Simulation summary

Calculations on a neutral P-on-As antisite (site 1 of 2) in Al4PAs3 (Pmm2) (32-atom cell, from the pure elements) with DFT-PBEsol yield a ΔE_f of -0.28 eV.
Calculations on a N(i)[0] center in tetragonal Hf3Ge2 (P4/mbm) (Hf-rich case, periodic cell with 30 atoms) with r2SCAN+D3(BJ)-ATM (remark: doubtful: it includes the strain energy of another functional's geometry) yield a ΔE_f of -2.75 eV.
With DFT-PBEsol, we obtain for a V(Sn)[0] center (site 1 of 3) in monoclinic ordered Sn0.3Si0.7 (Cm) (Sn-rich case, periodic cell with 30 atoms) (remark: doubtful) a ΔE_f of 2.57 eV.
With DFT-PBEsol, we obtain for a neutral Ta vacancy (next to 4 Ge, 2 Si and 6 Ta) in Ta2SiGe (Pmm2) (32-atom cell, from the pure elements) a ΔE_f of 2.33 eV.
Calculations on a N(i)[0] center in B2 nickel monoaluminide (Al-rich case, periodic cell with 32 atoms) with optB86b-vdW (remark: doubtful: it includes the strain energy of another functional's geometry) yield a ΔE_f of 1.52 eV.
Calculations on a neutral Sn vacancy in SnZnSe2 (R3m) (28-atom cell, from the pure elements) with PET-MAD-S 1.6+D3(BJ) (machine-learned potential) yield a ΔE_f of 1.71 eV.
Calculations on an O(i)[0] center in cubic Ba4As3 (I-43d) (As-rich case, periodic cell with 28 atoms) with MACE-MPA-0 (machine-learned potential) yield a ΔE_f of -3.48 eV.
Calculations on a V(Ge)[0] center (site 2 of 2) in monoclinic ordered GeS0.5Te0.5 (Cm) (in-plane biaxial strain of -2%, (100) orientation (parent hexagonal {0001}), 36-atom simulation cell, elemental phases as reference) with DFT-PBE (remark: doubtful: it includes the strain energy of another functional's geometry) yield a ΔE_f of 0.48 eV.
Calculations on a H(i)[0] center in trigonal ZrTa2C3 (P-3m1) (36-atom supercell, referenced to the pure elements) with AM05 (remark: doubtful: it includes the strain energy of another functional's geometry) yield a ΔE_f of 0.83 eV.
With DFT (r2SCAN), we obtain for a neutral Se-on-Sn antisite (next to 5 S and 1 Se) in Zr2Sn2S5Se3 (Cm) (24-atom cell, from the pure elements) a ΔE_f of 2.24 eV.
Calculations on a neutral Cu vacancy in Cu (Fm-3m) (27-atom cell, from the pure elements) with DFT (r2SCAN) yield a ΔE_f of 1.06 eV. Measurements on Cu (Fm-3m) find a vacancy formation energy of 1.17 eV (monovacancy, trapping model analysis, positron annihilation).
Calculations on a V(C)[0] center (4-fold site) in rhombohedral WSiC2 (R3m) (28-atom supercell, referenced to the pure elements) with DFT-PBE (remark: doubtful: it includes the strain energy of another functional's geometry) yield a ΔE_f of 0.22 eV.